Compound  Space group  Theory  Result
Tl6MnCl8  Fm-3m  r2SCAN+U+rVV10  mean Bader basin volume (Tl) 32.2 Å³; mean Bader basin volume (Mn) 11.7 Å³; mean Bader basin volume (Cl) 31.1 Å³
AgMn₃(CO₃)₄  R32  r2SCAN+U  mean Bader basin volume (Ag) 17.8 Å³; mean Bader basin volume (Mn) 9.5 Å³; mean Bader basin volume (C) 3.0 Å³; mean Bader basin volume (O) 13.2 Å³
Y3Ir2AuZn3  P-62m  DFT-r2SCAN  mean Bader basin volume (Y) 14.8 Å³; mean Bader basin volume (Ir) 27.9 Å³; mean Bader basin volume (Au) 25.8 Å³; mean Bader basin volume (Zn) 16.3 Å³
AgMn(PO₄)₂  C2/m  r2SCAN+U  mean Bader basin volume (Ag) 15.7 Å³; mean Bader basin volume (Mn) 6.5 Å³; mean Bader basin volume (P) 2.9 Å³; mean Bader basin volume (O) 13.8 Å³
CaMgIn2  Pnma  DFT-r2SCAN  mean Bader basin volume (Ca) 16.1 Å³; mean Bader basin volume (Mg) 10.1 Å³; mean Bader basin volume (In) 38.9 Å³
La₂Co₂In  Cmmm  DFT-r2SCAN  mean Bader basin volume (La) 23.8 Å³; mean Bader basin volume (Co) 19.4 Å³; mean Bader basin volume (In) 33.7 Å³
Ra₂GdSbO₆  Fm3̄m  DFT-r2SCAN  mean Bader basin volume (Ra) 25.6 Å³; mean Bader basin volume (Gd) 13.9 Å³; mean Bader basin volume (Sb) 8.9 Å³; mean Bader basin volume (O) 14.0 Å³
Ba₂ZnSn₃  Fmmm  DFT-r2SCAN  mean Bader basin volume (Ba) 30.7 Å³; mean Bader basin volume (Zn) 24.5 Å³; mean Bader basin volume (Sn) 38.5 Å³
Cs₂LaPuSe₄  P2/m  r2SCAN+rVV10  mean Bader basin volume (Cs) 38.7 Å³; mean Bader basin volume (La) 22.4 Å³; mean Bader basin volume (Pu) 22.3 Å³; mean Bader basin volume (Se) 39.0 Å³
MgNbZnIn  Pmmm  DFT-r2SCAN  mean Bader basin volume (Mg) 5.9 Å³; mean Bader basin volume (Nb) 21.2 Å³; mean Bader basin volume (Zn) 19.9 Å³; mean Bader basin volume (In) 24.8 Å³
LaCoRuSi2  I-4m2  DFT-r2SCAN  mean Bader basin volume (La) 20.3 Å³; mean Bader basin volume (Co) 14.0 Å³; mean Bader basin volume (Ru) 19.8 Å³; mean Bader basin volume (Si) 15.5 Å³